Computed values

InGaSbN (space group P4/nmm); DFT-HSE06; density of states within about 0.2 eV of the Fermi energy: 0.211 states/eV per atom
monoclinic InAl3As3N (space group Pm); AM05; density of states within about 0.2 eV of the Fermi energy: 0.092 states/eV per atom
rhombohedral La2ZnAl3 (space group R-3m); DFT-HSE06; cell volume per atom: 22.2 Å^3/atom
monoclinic LuSc2S4 (space group C2/m); SevenNet-l3i5 (machine-learned potential); cell volume per atom: 21.3 Å^3/atom
monoclinic BeCuInSe3 (space group Cm); DFT-r2SCAN; density: 5.365 g cm⁻³; avg. NN distance rNN: 2.326 Å; unit-cell parameter a: 13.07 Å; lattice constant b: 3.951 Å; c lattice constant: 5.626 Å; β (conventional cell): 115.3 deg
orthorhombic WMoIrRu (space group Pmmm); PET-OMat-S (machine-learned potential); lowest q = 0 optical phonon frequency ν_opt (minus sign if imaginary): 99.30 cm^-1
orthorhombic Ag2GeSSe2 (space group Imm2); DFT-r2SCAN; lowest q = 0 optical phonon frequency ν_opt (minus sign if imaginary): 14.63 cm^-1
hexagonal ZrSe (space group P63/mmc); OFR2 (remark: doubtful); mean Fermi velocity ⟨vF⟩: 3.749 10⁵ m/s